HfZrO$_{4}$ (Pc), La$_{Zr}$–W$_{Hf}$, polar orthorhombic phase, Hf and Zr in alternate (001) planes, charge -2, spin 3/2, about C1 symmetry, nucleus: O with 2 Zr at 2.01 to 2.14 Å and 1 W at 2.06 Å, 2.06 Å from the atom with the most spin / PBEsol on HSE06 geometries (remark: the sign means little, as η is near 1) / quadrupole coupling eQVzz/h of ¹⁷O: -2.09 MHz
pristine AlN(10-10), ordered monolayer of the carboxylic acid C7H5F9O2 (R-COOH → RCOO* + H*, R = 1H,1H,2H,2H-perfluorohexyl, H* on a surface anion), 3.24 molecules per nm², 1 per cell / BEEF-vdW on rev-vdW-DF2 geometries (remark: this kind of calculation missed its lab check; such changes were mostly too negative) / change in work function on coating (the step in the vacuum level, with no band bending): 0.05 eV
out-diffusion of F toward the Ru/Si-terminated RuSi(110) surface (CsCl type), 1.4 F atoms/nm², from its most stable site 2.15 to 4.3 Å deep to that up to 2.15 Å deep / RPBE on rescaled rev-vdW-DF2 geometries (remark: not checked against measurements; the shallow and deep sites lie at nearly one depth) / overall barrier (without zero-point energy): 0.12 eV
cleavage of the In–N bond by aqueous HF$_{2}$⁻ in the In(OH)$_{2}$(H$_{2}$O)-NHIn(OH)$_{2}$(H$_{2}$O) cluster model of InN, 3 further explicit waters, etchant at 1 mol/L, an alternative to the lowest path found, a path on which the metal first binds the new group / ωB97M-V/C-PCM//B3LYP-D4 (remark: this method missed its lab check; the metal has fewer neighbors than in many solids, so may react far more easily than its film; the metal may hold too few waters; ωB97M-V's barriers on metals are below measured ones; forms with a further bridge, which can be much lower, were left out) / Gibbs energy barrier at 25 °C (largest rise from the reactants or any minimum reached first): 67.7 kJ/mol
α-Al2O3 (R-3c), C on Al's site next to Ga on Al's site, charge +2, C1 symmetry, local vibrational mode: the 3rd highest of 3, mostly of atoms other than the defect's C / DFT (r2SCAN) / share of the mode's kinetic energy (on an O 1.30 Å from the defect's C, the higher in share of 2 such): 0.34 / share of the mode's kinetic energy (on an O 1.30 Å from the defect's C, the lower in share of 2 such): 0.34 / share of the mode's kinetic energy (on an O 1.29 Å from the defect's C): 0.32
neutral complex [Pt(NO$_{3}$)$_{2}$(H$_{2}$O)$_{2}$] in water, square planar, singlet, ligand bound by 2 O; ligand, in any protonation state: nitrate / ωB97M-V/SMD//B3LYP-D4 with no outer waters / Wiberg bond order from Pt to the ligand's O: 0.39 / Wiberg bond order from Pt to water: 0.37
non-crystalline In–Ga–Zn oxide with [In]:[Ga]:[Zn] = 1:1:4, Zn atom (bonded to 3 O and 1 H; to 4 O without the defect; 1.84 Å from the defect) at an O vacancy holding two H (charge 0; as two H on metals; the missing O was bonded to 1 In, 1 Ga and 2 Zn; nearest metals Ga at 1.8 Å, Zn at 2.1 Å, In at 2.4 Å, Zn at 2.6 Å and Ga at 3.3 Å) / LAK on r2SCAN geometries (remark: such values missed their lab check; a learned potential made the glass) / quadrupole coupling C_Q of ⁶⁷Zn: -28.2 MHz
gaseous GaMeEt, name: ethyl(methyl)gallium / binary-encounter-Bethe (BEB) theory on G0W0 levels//ωB97X-D3(BJ) (remark: not checked against measurements) / electron energy at the peak of the ionization cross section: 70 eV
amorphous In-Zn oxide (In:Zn = 1:5), O atom (bonded to 4 Zn; 1.71 Å from the defect) at interstitial H (charge -1; as a hydroxyl; nearest metals Zn at 2.4 Å, Zn at 2.4 Å, Zn at 2.4 Å, Zn at 2.6 Å and Zn at 2.7 Å) / DFT (r2SCAN) (remark: not checked against measurements; a learned potential made the glass; metals trap two of the electrons, and in HSE06 such forms are almost never as stable as charge +1; includes a lasting rearrangement of the glass; without the cell's charged background, about 0.2 eV higher per unit of positive charge; with the core hole its sign may differ) / initial-state O 1s binding-energy shift (relative to its element's mean in the defect-free film): -0.01 eV / initial-state O 1s binding-energy shift (relative to the same atom without the defect): 0.34 eV
solid C15H30N3S6Sb (SMILES CCN(CC)C(=S)[S][Sb]([S]C(=S)N(CC)CC)[S]C(=S)N(CC)CC), molecular crystal, space group P21/c, 4 formula units per primitive cell, an ordered model of a disordered crystal / rev-vdW-DF2 (remark: this method missed its lab check on differences between like compounds; probably too high, as the crystal has no thermal expansion or disorder; a very soft mode may overstate the entropy and pressure) / sublimation entropy at 298 K and 1 bar: 291 J/(mol K)
HCOOH(a) → HCO(a) + OH(a) on Ru(0001) precovered with 4.9 × 10¹⁴ C$_{2}$H$_{5}$/cm², 1.02 nm² cell / rev-vdW-DF2 (remark: this method missed its lab check on clean surfaces' barriers; the layer has a lower arrangement that the search missed; the search may have missed a lower arrangement of the layer; any barrier to entering the layer is left out) / energy of the transition state relative to the gas-phase reactant: -0.39 eV
amorphous In-Ga oxide (In:Ga = 3:1), O atom (bonded to 3 In and 1 Ga; 2.88 Å from the defect) at interstitial H (charge +1; as a hydroxyl; nearest metals Ga at 2.4 Å, In at 2.6 Å, In at 2.7 Å, In at 2.8 Å and In at 3.1 Å) / DFT (r2SCAN) (remark: not checked against measurements; a learned potential made the glass; without the cell's charged background, about 0.2 eV higher per unit of positive charge; with the core hole its sign may differ) / initial-state O 1s binding-energy shift (relative to its element's mean in the defect-free film): -0.06 eV / initial-state O 1s binding-energy shift (relative to the same atom without the defect): 0.15 eV
cubic RuTi (Pm-3m), interstitial carbon diffusion / PBEsol + harmonic transition-state theory on rescaled r2SCAN geometries and vibrations (remark: not checked against measurements) / log10 of the diffusivity in m²/s (100 °C): -30.4 / log10 of the diffusivity in m²/s (400 °C): -19.7 / log10 of the diffusivity in m²/s (800 °C): -14.7 / activation energy of diffusion (Arrhenius slope at 400 °C): 1.78 eV / log10 of the diffusion prefactor D0 in m²/s (400 °C): -6.4
first TS on the Si–O cleavage pathway for water attack on the SiO$_{2}$ model cluster Si(OSiH$_{3}$)F$_{2}$-OSiH$_{3}$ in aqueous solution, 1 further explicit water, in pure water, associative path; at this point: Si-O forms / ωB97M-V/SMD//B3LYP-D4 / Si-O Wiberg bond order (bond to the leaving group): 0.74 / intrinsic atomic orbital charge on the central Si: 2.02 e / intrinsic atomic orbital charge on the leaving O: -1.02 e / Si-O Wiberg bond order (forming bond): 0.21
cubic InAl$_{3}$As$_{4}$ (P-43m), B$_{i}$, an ordered alloy / G0W0@r2SCAN + r2SCAN relaxation energies (remark: a charge may not be stable; a lower state may be missing; not converged with the cell's size; not checked against measurements) / transition level above valence band (+3/+1): 0.09 eV
the gas-phase addition W((CH3)3CN)2(N(CH3)2)2 + HCl → W((CH3)3CNH)((CH3)3CN)(N(CH3)2)2Cl / r2SCAN-D4//ωB97X-D3(BJ) (remark: not checked against measurements) / activation enthalpy at 298 K (from separated reactants, singlet path): -50.9 kJ/mol
cubic InAs (F-43m), in shear on (111) along [11-2], other stresses relaxed / DFT (r2SCAN) / true shear stress (at 21% shear strain): 3.12 GPa / true shear stress (at 24.5% shear strain): 3.37 GPa / true shear stress (at 28% shear strain): 3.56 GPa / true shear stress (at 31.5% shear strain): 3.72 GPa / true shear stress (at 35% shear strain): 3.81 GPa / true shear stress (at 38.5% shear strain): 3.81 GPa
wurtzite GaN (P6$_{3}$mc), Sc$_{Ga}$–Vac$_{Ga}$, charge -3, atom: Sc with 4 N at 1.93 to 2.18 Å, part of the defect / PBEsol ΔSCF on r2SCAN geometries (remark: such values missed their lab check, which had only other elements) / core-level Sc 2p binding-energy shift (relative to Sc on Ga's site at charge 0): -1.57 eV
CHC(C)O* → CCO* + CH* on Al/Ru-terminated RuAl(110) / harmonic transition-state theory on optB88-vdW//rev-vdW-DF2 (remark: the same calculation in rev-vdW-DF2 missed its lab check on barriers) / log10 of the forward rate constant in s⁻¹ (200 °C): 11.9 / log10 of the forward rate constant in s⁻¹ (300 °C): 12.1 / log10 of the forward rate constant in s⁻¹ (400 °C): 12.3 / log10 of the backward rate constant in s⁻¹ (300 °C, per site at unit coverages): 3.6
the gas-phase protolysis Hf(CH3O)4 + PH3 → Hf(CH3O)3(PH2) + CH3OH / CCSD(T)//ωB97X-D3(BJ) (remark: the same calculation in ωB97M-V missed its lab check on transition metals' reaction enthalpies) / reaction enthalpy at 298 K: 110.4 kJ/mol
zinc-blende BN, C$_{N}$–Vac$_{N}$, charge +1, spin 1/2, about Cs symmetry, nucleus: B with 3 N at 1.48 to 1.49 Å, 2.92 Å from the atom with the most spin, mean of 2 alike / hybrid DFT (HSE06) (remark: in a test radical the isotropic part was over 25% off the all-electron value) / isotropic ¹¹B hyperfine coupling a: 15.6 MHz / axial ¹¹B hyperfine coupling b (A∥ = a + 2b): 10.4 MHz
otherwise clean Ge(001)-2×1, reaction AlCl2* → AlCl* + Cl* (decomposition of an adsorbed fragment; the group's Cl moves to a surface Ge atom that is bonded to its site, and its Al atom bonds to a surface Ge atom that is two bonds from its site) at neighbouring atoms of two dimers in one row (Ge-AlCl2 and Ge-Cl), 2.56 nm² cell / r2SCAN+rVV10 (remark: a state with two lone dangling bonds may have a lower, spin-polarized form; the surface rearranged as it relaxed) / length of the new Cl-Ge bond in the product: 2.19 Å / length of the new Al-Ge bond in the product: 2.48 Å
amorphous In-Ga-Zn oxide (In:Ga:Zn = 1:2:1), In atom (bonded to 4 O and 1 H; to 5 O without the defect; 1.80 Å from the defect) at an O vacancy holding two H (charge 0; as two H on metals; the missing O was bonded to 1 In, 1 Ga and 1 Zn; nearest metals Zn at 1.8 Å, Ga at 2.1 Å, In at 2.6 Å, Ga at 3.1 Å and Ga at 3.2 Å) / DFT (r2SCAN) (remark: such values missed their lab check, which had only other elements; a learned potential made the glass) / quadrupole coupling C_Q of ¹¹⁵In: -235 MHz / field-gradient asymmetry η: 0.82
VN (P-6m2), Ag on N's site, rich limits set by the pure elements or spontaneous vacancies, ignoring other compounds / DFT (r2SCAN) (remark: not checked against measurements) / solution energy (V-rich, Ag from bulk Ag): 9.45 eV / solution energy (N-rich, Ag from bulk Ag): 12.16 eV